Within PET-MAD-S 1.6 (machine-learned potential), Ge2 Nb1 Si2 Ti3 [Pm] is found to have a lowest zone-center optical phonon frequency (negative if imaginary) of 103.8 cm⁻¹.